Within r²SCAN, Al<sub>3</sub>PAs<sub>2</sub> (Imm2, orthorhombic) is found to have a computed bandgap of 1.8 eV.

Ta<sub>6</sub>C<sub>5</sub>Si (C2/m, monoclinic) was studied in r2SCAN+D3(BJ)-ATM, where its computed bandgap equals 0.0 eV.

HfVGe(001) (I4/mmm, tetragonal) (7.2 Å film) was studied in GGA-PBE, where its computed bandgap equals 0.0 eV.

GaAlAsSb(11-20) (P3m1, trigonal) (8.5 Å film) was studied in LDA, where its computed bandgap equals 1.0 eV.